DFT results

formula	symmetry	system	theory	remark	result
MgZnSe2	P3m1	-	HSE06@PBE	-	computed electronic band gap 2.52 eV
Al₄ZnPd	I422	(100) slab, 9.3 Å film	GGA-PBE	-	work function 4.05 eV
TiHfSi₂	Pmc2₁	(010) slab, 10.2 Å film	GGA-PBEsol	-	specific surface energy 2.63 J m⁻²
NbTiSi₄	Amm2	neutral titanium antisite on the silicon site (site 3 of 4), 30-atom cell, from the pure elements	SevenNet-l3i5 (machine-learned potential)	-	defect formation energy 0.26 eV
TaW3Si8	Cmmm	Al substituting for Si (next to 5 Si, 1 Ta and 4 W), 1 in 24	GGA-PBEsol	-	a 4.556 angstrom; b-axis lattice constant 7.926 angstrom; lattice parameter c 9.096 angstrom; doped-site bond distance d_avg, averaged over the 10 nearest neighbours 2.651 angstrom; volumetric strain based on volume per atom 0.475 %
Pt₂Ti₂SiGe	P4̄m2	iridium substituting for platinum, 1 in 8	r2SCAN+rVV10	doubtful: the moment doesn't fit the electron count, so bands are partly filled on this k-mesh	net spin magnetic moment per cell 0.777 μ_B; maximum local spin moment 0.096 μ_B
SnZrSrBaO₆	I4̄	-	r²SCAN	-	electron effective mass m* 0.51 m₀
NiCoSi₂	Pmc2₁	(010) slab, 23.0 Å film	GGA-PBE	-	N(E) within ~0.2 eV of EF 0.393 states/eV per atom